DFT results

Compound; Symmetry; System; Theory; Remark; Result
γ-tin nitride; -; Bi(Sn) (4-fold site), 1 in 12; DFT-PBE; doubtful; "total spin magnetic moment of the cell 0.167 μB; largest local magnetic moment (spin contribution) 0.028 μB"
Ag3Cd; P63/mmc, #194; -; DFT-PBEsol; -; DOS near EF (about ±0.2 eV) 0.225 states/eV per atom
Sr2HfRuO6; I4/m, #87; F(O) (6-fold site), 16.7% F; BLYP; -; "total spin magnetic moment of the cell 1 μB; largest local magnetic moment (spin contribution) 0.717 μB"
Cd3F2Br2Cl2; Fmmm, #69; -; PBE+D3; doubtful; mh* (harmonic average over directions) 0.754 m_0